Simulation summary

[PW91+SOC] rock salt AgF (Fm3̄m, #225) (remark: doubtful): density of states N(E) averaged over approximately EF ± 0.2 eV = 0.191 states/eV per atom
[RPBE] NiPbC (F4̄3m, #216): density of states N(E) averaged over approximately EF ± 0.2 eV = 0.544 states/eV per atom, average Fermi velocity = 5.363 10⁵ m/s
[DFT-LDA] TiCuAl (I4mm, #107): density of states N(E) averaged over approximately EF ± 0.2 eV = 0.702 states/eV per atom, average Fermi velocity = 3.061 10⁵ m/s
[DFT (PBEsol)] Si5C3 (Cm), -2.4% biaxial strain in the (001) plane, other dimensions held: density of states N(E) averaged over approximately EF ± 0.2 eV = 0.120 states/eV per atom, energy relative to the unstrained structure = 16.77 meV per atom, average of the two in-plane principal stresses (tension taken as positive) = -9.145 GPa
[DFT (PBEsol)] EuZn₂Ge₂ (P4/nmm, #129), ε_biax = +1.5% in the (110) plane (remark: doubtful): density of states N(E) averaged over approximately EF ± 0.2 eV = 0.457 states/eV per atom, spin polarization ratio near the Fermi energy = 53.73 %
[LDA (VWN)] PbSnSe₃, 2D sheet, +2.4% in-plane uniaxial strain perpendicular to the shortest lattice vector, other dimensions fixed: density of states N(E) averaged over approximately EF ± 0.2 eV = 0.383 states/eV per atom
[DFT (PBE)] TaSbS₅ (I4mm, #107): density of states N(E) averaged over approximately EF ± 0.2 eV = 0.435 states/eV per atom
[WC] Li2CuBi (Fm-3m), at 12 GPa: density of states N(E) averaged over approximately EF ± 0.2 eV = 0.289 states/eV per atom, average Fermi velocity = 8.148 10⁵ m/s